Simulation summary

F in the asymmetric 52.2° Σ75 (3 -4 0)/(2 -11 10) boundary of a bcc Mo bicrystal, lowest arrangement found, 5.37 solute atoms per nm² by DFT (PBEsol) (remark: not checked against measurements; the solute changed the boundary's structure; a lower structure may exist) → segregation energy from its most stable site in bulk Mo, mean per solute atom (negative if bound) -3.48 eV